Computed values

With DFT-HSE06, we obtain for a neutral W monovacancy (site 2 of 8) in W₈NbTa₃ [P3m1, #156] (36-atom simulation cell, with respect to the elemental phases) (remark: doubtful: it includes the strain energy of another functional's geometry) a formation energy of 5.32 eV.

Calculations on Bi incorporated on the Sn sublattice in SnGe₂Si₉ [Cm, #8] (on 1 of 4 sublattice sites) with DFT-HSE06 (remark: doubtful: it includes the strain energy of another functional's geometry) yield a substitution energy of 1.27 eV.

With DFT-PBEsol, we obtain for the (100) surface of TaRhNiCu [I-4m2] (7.6 Å film) a density of states within about 0.2 eV of the Fermi level of 0.857 states/eV per atom.

With DFT-HSE06, we obtain for a (110) slab of CoMn₃ [P4/mmm, #123] (thickness t = 3.9 Å) a net magnetic moment of 3.52 μB per atom.

With DFT-r2SCAN, we obtain for Y incorporated on the Ca sublattice in cubic antiperovskite SnCa₃O (on 1 of 21 sublattice sites) a lattice constant a of 4.814 Å, a mean distance from the doped site to its 2 nearest neighbours of 2.327 Å and a change in volume per atom of -0.226 %.

Calculations on K₂Rb₄AsP [C2/m, #12] with DFT-HSE06 yield a mean distance from As to its 11 nearest neighbours of 3.676 Å and a mean distance from P to its 11 nearest neighbours of 3.645 Å.

With GAM, we obtain for a (101̄0) slab of MgZn2-type Tc₂Sc (thickness t = 4.5 Å) (remark: doubtful: it includes the strain energy of another functional's geometry) a surface energy of 2.45 J/m².

Calculations on Sn₄Ir₃ [P1̄, #2] with DFT-r2SCAN yield a calculated band gap of 0.00 eV.

Calculations on a neutral Te self-interstitial in barium monotelluride (BaTe) [Pm3̄m, #221] (Ba-rich limit, 32-atom supercell) with PET-OMat-S (machine-learned potential) yield a formation energy of 3.86 eV.

With MACE-MPA-0 (machine-learned potential), we obtain for GaLa₂Te [R3̄m, #166] a lowest optical phonon at the zone centre (negative if imaginary) of 75.39 cm⁻¹.

Calculations on a neutral Cd monovacancy (4-fold site) in Cd₂OS [Cmc2₁, #36] (cell size N_atoms = 32) with PBEsol+D3(BJ) yield a calculated widest gap near the Fermi level of 0.267 eV and a calculated gap between filled and empty levels of 0.000 eV.

Calculations on a neutral N self-interstitial in AlGa₆InN₈ [P3m1, #156] (cell size N_atoms = 48) with DFT-PBEsol yield a net spin moment of the cell of 1 μB and a largest spin moment on one atom of 0.223 μB.

With PET-OMat-S (machine-learned potential), we obtain for a neutral S monovacancy (site 2 of 3) in VMoS₃Se [Pmm2, #25] (24-atom simulation cell, with respect to the elemental phases) (remark: doubtful: it includes the strain energy of another functional's geometry) a formation energy of 2.33 eV.

With DFT-HSE06, we obtain for Ag incorporated on the Cu sublattice in AlCuPt₂ [Pmmm, #47] (on 1 of 8 sublattice sites) a density of states within about 0.4 eV of the Fermi level of 0.192 states/eV per atom.

Calculations on Hf incorporated on the Sc sublattice (site 1 of 4) in In₂ZrSc₉ [P4/mmm, #123] (on 1 of 18 sublattice sites) with DFT-HSE06 yield a density of states within about 0.4 eV of the Fermi level of 0.960 states/eV per atom.

Calculations on a neutral Ni-on-Au antisite defect in Sn₂AuNi₂ [P3m1, #156] (cell size N_atoms = 30) with DFT-PBEsol yield a density of states within about 0.4 eV of the Fermi level of 0.428 states/eV per atom.